Simulation summary

B3LYP-D4/C-PCM with no outer waters run on neutral complex [Hf(C₂O₄)₂(H₂O)₄] in water, square antiprismatic, singlet, ligand bound by 4 carboxyl O; ligand, in any protonation state: oxalate finished: bond distance from hafnium to the nearest carboxyl oxygen of the ligand = 2.140 Å, longest bond distance between Hf and a carboxyl O of the ligand = 2.173 Å, shortest Hf–O(aqua) bond length = 2.279 Å, largest Hf–Ow bond distance = 2.295 Å
B3LYP-D4/C-PCM with no outer waters run on [Hf(C₂H₃O₂)(OH)(H₂O)₄]²⁺ complex in water, pentagonal bipyramidal, singlet, ligand bound by 2 carboxyl O; ligand, in any protonation state: acetate finished: bond distance from hafnium to the nearest carboxyl oxygen of the ligand = 2.217 Å, longest bond distance between Hf and a carboxyl O of the ligand = 2.222 Å, Hf–OH distance = 1.909 Å, shortest Hf–O(aqua) bond length = 2.217 Å, largest Hf–Ow bond distance = 2.250 Å